Calculated properties

r2SCAN+D4 predicts that a neutral In vacancy (V_In) (site 3 of 3) in ordered In0.375Ga0.5Al0.125N in R3m (48-atom cell, from the pure elements) (remark: doubtful: it includes the strain energy of another functional's geometry) has an E_f of 6.1 eV.
r2SCAN+rVV10 predicts that a neutral Zn vacancy (V_Zn) (9-fold site) in Sn2Zn3Ni2 in P63/mmc (42-atom cell, from the pure elements) (remark: doubtful: it includes the strain energy of another functional's geometry) has an E_f of 1.2 eV.
PET-OMAD-S (machine-learned potential) predicts that neutral Ta on the vanadium site (Ta_V) in V3Ta4 in P6/mmm (28-atom cell, V-rich) has an E_f of 0.4 eV.
DFT-PBEsol gives a neutral native Ga interstitial (Ga_i) in AlGa2NP2 in Cm (36-atom cell, from the pure elements) an E_f of 1.1 eV.
PET-OMat-S (machine-learned potential) predicts that a neutral S vacancy (V_S) (site 3 of 4) in MoZrS4 in P-3m1 (48-atom cell, from the pure elements) (remark: doubtful: it includes the strain energy of another functional's geometry) has an E_f of 3.0 eV.
DFT-PBEsol predicts that a neutral Co vacancy (site 1 of 2) in SrCo4O8 in R-3m (26-atom cell, from the pure elements) has an E_f of 5.2 eV.
DFT-HSE06 predicts that a neutral Ga vacancy (V_Ga) (site 1 of 3) in Ga4Ni3IrY2 in P-4m2 (30-atom cell, from the pure elements) (remark: doubtful: it includes the strain energy of another functional's geometry) has an E_f of 1.7 eV.
DFT-PBEsol predicts that a neutral F vacancy (V_F) (2-fold site) in thallium tetrafluoroaluminate in C2/c (24-atom cell, from the pure elements) has an E_f of 6.6 eV.
r2SCAN+D3(BJ)+SOC gives neutral Mg on the Rh site (Mg_Rh) in Zn2Rh3MgO8 in R-3m (28-atom cell, from the pure elements) (remark: doubtful: it includes the strain energy of another functional's geometry) an E_f of -3.6 eV.
HSE06+D3(BJ) gives neutral In on the Ga site (In_Ga) (site 4 of 7) in ordered In0.125Ga0.875Te0.125Se0.875 in P3m1 (48-atom cell, from the pure elements) (remark: doubtful: it includes the strain energy of another functional's geometry) an E_f of 0.0 eV.
DFT-HSE06 gives a neutral O vacancy (V_O) (next to 2 Hf and 1 Sn) in Hf2SnSrO6 in R3 (30-atom cell, from the pure elements) an E_f of 5.4 eV.
DFT-r2SCAN gives a neutral Pd-on-Cu antisite (site 6 of 7) in Pd3Cu13 in Amm2 (32-atom cell, Pd-rich) an E_f of -0.1 eV.
DFT-r2SCAN predicts that neutral Ca on the Ba site (Ca_Ba) (site 1 of 2) in 6H-perovskite Ru2CaBa3O9 (30-atom cell, from the pure elements) (remark: not the ground state) has an E_f of 0.8 eV.
AM05 predicts that a neutral Te vacancy (V_Te) (next to 6 In) in ordered In0.5Ga0.5S0.25Te0.75 in R3m (32-atom cell, from the pure elements) (remark: doubtful: it includes the strain energy of another functional's geometry) has an E_f of 1.4 eV.
SevenNet-l3i5 (machine-learned potential) predicts that a neutral Zr vacancy (V_Zr) in Zr6NO in R-3 (32-atom cell, from the pure elements) has an E_f of 1.6 eV.
r2SCAN+D3(BJ) gives a neutral Mg vacancy (14-fold site) in Mg3Pd4Al in I4/mmm (32-atom cell, from the pure elements) an E_f of 2.3 eV.
DFT (LDA) predicts that a neutral F vacancy in RbNaHgF6 in P312 (27-atom cell, from the pure elements) (remark: doubtful: it includes the strain energy of another functional's geometry) has an E_f of 0.8 eV.
BLYP gives neutral N at an interstitial site (N_i) in WTa8 in I4/mmm (27-atom cell, W-rich) (remark: doubtful: it includes the strain energy of another functional's geometry) an E_f of -1.7 eV.
DFT-r2SCAN gives a neutral N vacancy (V_N) (next to 1 Ga) in Ga2In2N3As in R3m (32-atom cell, from the pure elements) an E_f of 1.7 eV.
SevenNet-l3i5 (machine-learned potential) predicts that neutral C at an interstitial site (C_i) in GaNi2Mg3 in Fd-3m (24-atom cell, from the pure elements) has an E_f of 1.9 eV.
r2SCAN+SOC predicts that a neutral Ir vacancy (V_Ir) in AlIr2HfSr in I-4m2 (25-atom cell, from the pure elements) (remark: doubtful: it includes the strain energy of another functional's geometry) has an E_f of 2.8 eV.
r2SCAN-L gives a neutral Ta vacancy (V_Ta) in WTaSi4 in C2/m (36-atom cell, from the pure elements) (remark: doubtful: it includes the strain energy of another functional's geometry) an E_f of 4.1 eV.
DFT-HSE06 predicts that neutral Ga on the As site (Ga_As) (site 3 of 3) in Al2Ga4As3Sb3 in P3m1 (36-atom cell, from the pure elements) (remark: doubtful: it includes the strain energy of another functional's geometry) has an E_f of 3.1 eV.
rSCAN gives a neutral Li interstitial in CsMnCrF6 in P312 (27-atom cell, from the pure elements) (remark: doubtful: it includes the strain energy of another functional's geometry) an E_f of -1.2 eV.
OFR2 gives a neutral Pt vacancy (V_Pt) (site 2 of 4) in Pt9TaHf2 in P4/mmm (24-atom cell, from the pure elements) (remark: doubtful: it includes the strain energy of another functional's geometry) an E_f of 2.1 eV.
DFT-r2SCAN gives a neutral N interstitial in YScHf2P4 in P2/m (32-atom cell, from the pure elements) an E_f of 0.8 eV.
DFT-PBEsol gives neutral Mo on the vanadium site (Mo_V) in AlMoV6 in Pm-3 (32-atom cell, from the pure elements) an E_f of -0.1 eV.
DFT-r2SCAN gives neutral Ta on the Sc site (Ta_Sc) in TaSc2Ba3O9 in P-3m1 (30-atom cell, from the pure elements) an E_f of -3.9 eV.
PET-MAD-S 1.6 (machine-learned potential) gives neutral S on the Ti site (S_Ti) in Cu3TiS4 in I-42m (32-atom cell, from the pure elements) an E_f of 5.3 eV.
DFT-PBEsol gives a neutral Zn vacancy (V_Zn) in Zn2Mg2Sr in I4/mmm (25-atom cell, from the pure elements) an E_f of 0.8 eV.
PET-OMat-S (machine-learned potential) gives a neutral Se vacancy (V_Se) in HgIn4SeTe2 in P2/m (32-atom cell, from the pure elements) an E_f of 1.1 eV.
DFT-r2SCAN predicts that a neutral native Rb interstitial (Rb_i) in Cu3KRb2As2 in R-3m (32-atom cell, from the pure elements) has an E_f of 2.2 eV.